Calculated properties

Compound & Space group & System & Method & Remark & Result \\
\hline
Ba$_3$ZnON$_2$ & P4/mmm & hole transport & HSE06 + spin-orbit coupling & - & thermoelectric power at 600 K and a carrier density of 1e+18 cm⁻³ 696 μV K⁻¹; thermoelectric power at 600 K and a carrier density of 1e+19 cm⁻³ 498 μV K⁻¹; thermoelectric power at 600 K and a carrier density of 1e+20 cm⁻³ 309 μV K⁻¹; thermoelectric power at 600 K and a carrier density of 1e+21 cm⁻³ 154 μV K⁻¹ \\
iridarsenite (IrAs2) & P21/c & - & r²SCAN & - & mean onsite force constant of the iridium atoms 318 N/m; mean onsite force constant of the arsenic atoms 233 N/m \\
Sr$_2$ZnGe$_2$O$_7$ melilite & - & - & r²SCAN & - & formation energy from the elements -2.39 eV/atom \\
Ag$_6$Te$_2$Se & C2/m & - & HSE06 + spin-orbit coupling & - & undoped Seebeck coefficient along the best-conducting direction at 300 K -45 μV K⁻¹; undoped Seebeck coefficient along the best-conducting direction at 600 K -56 μV K⁻¹; undoped Seebeck coefficient along the best-conducting direction at 900 K -35 μV K⁻¹; Seebeck coefficient α without doping (second most conductive axis, T = 300 K) -153 μV K⁻¹; Seebeck coefficient α without doping (second most conductive axis, T = 600 K) -108 μV K⁻¹; Seebeck coefficient α without doping (second most conductive axis, T = 900 K) -76 μV K⁻¹ \\
K$_2$P$_3$ & Fmmm & hole transport & HSE06 + spin-orbit coupling & - & maximum PF/τ at 300 K 4.3 ×10¹⁰ W/(m K² s); maximum PF/τ at 600 K 12 ×10¹⁰ W/(m K² s); maximum PF/τ at 900 K 18 ×10¹⁰ W/(m K² s) \\
Ga$_3$AlN$_4$ & Pm & - & r²SCAN & - & slope of the VB edge energy vs. temperature at T = 300 K in a fixed cell 0.15 meV/K; VBM ZPR (fixed lattice) 124 meV; electron–phonon renormalisation of the valence band maximum at 300 K with fixed lattice parameters 149 meV \\
HfBaSi3O9 & P-6c2, No. 188 & free holes & HSE06 + spin-orbit coupling & - & thermoelectric power at 900 K and a carrier density of 1e+18 cm⁻³ 796 μV K⁻¹; thermoelectric power at 900 K and a carrier density of 1e+19 cm⁻³ 597 μV K⁻¹; thermoelectric power at 900 K and a carrier density of 1e+20 cm⁻³ 399 μV K⁻¹; thermoelectric power at 900 K and a carrier density of 1e+21 cm⁻³ 201 μV K⁻¹ \\
Bi(SeO3)Cl & P212121 & holes & r2SCAN + spin-orbit coupling & The holes are so heavy that they may hop rather than move in bands, which the calculation assumes & thermoelectric power at 900 K and a carrier density of 1e+18 cm⁻³ 832 μV K⁻¹; thermoelectric power at 900 K and a carrier density of 1e+19 cm⁻³ 634 μV K⁻¹; thermoelectric power at 900 K and a carrier density of 1e+20 cm⁻³ 435 μV K⁻¹; thermoelectric power at 900 K and a carrier density of 1e+21 cm⁻³ 235 μV K⁻¹ \\
KLaO$_2$ & R$\bar{3}$m & at 300 K & r²SCAN & - & lattice thermal conductivity along the a axis within a single 100 nm grain 4.4 W/(m·K); intragranular κ$_{lat}$ along the b axis (grain size 100 nm) 4.4 W/(m·K); lattice thermal conductivity along the c axis within a single 100 nm grain 1.6 W/(m·K) \\
wurtzite-derived Zn$_3$MoN$_4$ & - & at 600 K & r²SCAN & - & lattice thermal conductivity (k$_L$) 14 W/(m·K); κ$_{lat}$ without phonon-isotope scattering 14 W/(m·K); lattice thermal conductivity of a polycrystal with 100 nm grains 7.4 W/(m·K); lattice thermal diffusivity 4.5 mm²/s; constant-volume volumetric heat capacity ρc_v 3.15 MJ/(m³ K); heat-capacity-weighted anharmonic linewidth (% of frequency) 2.6 \\
SrCaTe2 & R-3m & electrons & r2SCAN + spin-orbit coupling & - & maximum PF/τ at 300 K 10 ×10¹⁰ W/(m K² s); maximum PF/τ at 600 K 28 ×10¹⁰ W/(m K² s); maximum PF/τ at 900 K 51 ×10¹⁰ W/(m K² s) \\
MgP$_2$ & Cmce & hole transport & HSE06 + spin-orbit coupling & - & peak τ-scaled power factor σS²/τ at 300 K under the constraint abs(S) ≥ 100 μV K⁻¹ 4.5 ×10¹⁰ W/(m K² s); peak τ-scaled power factor σS²/τ at 600 K under the constraint abs(S) ≥ 100 μV K⁻¹ 14 ×10¹⁰ W/(m K² s) \\
InAl$_2$Sb$_3$ & Cc & - & r2SCAN+rVV10 & - & mass-specific isochoric heat capacity at 298 K 0.260 J/g·K \\
NbNiTe$_5$ & Cmcm & - & HSE06 + spin-orbit coupling & - & σ$_a$/τ (undoped, 300 K) 330 ×10¹⁸ per Ω m s; σ$_a$/τ (undoped, 600 K) 320 ×10¹⁸ per Ω m s; σ$_a$/τ (undoped, 900 K) 320 ×10¹⁸ per Ω m s; intrinsic electrical conductivity in the b direction divided by the relaxation time at 300 K 27 ×10¹⁸ per Ω m s; intrinsic electrical conductivity in the b direction divided by the relaxation time at 600 K 28 ×10¹⁸ per Ω m s; intrinsic electrical conductivity in the b direction divided by the relaxation time at 900 K 29 ×10¹⁸ per Ω m s \\
Sr$_5$(BO$_3$)$_3$Br & C222$_1$ & - & r²SCAN & - & electron polaron coupling constant α 3.16; electron polaron binding energy 145 meV; electron effective mass including polaronic renormalisation 1.0 m_e; Fröhlich α (holes) 8.59; average ħω_LO 44 meV \\
ScSbO$_4$ & P2$_1$/c & - & r²SCAN & without LO-TO splitting & top zone-centre optical mode 776 cm⁻¹ \\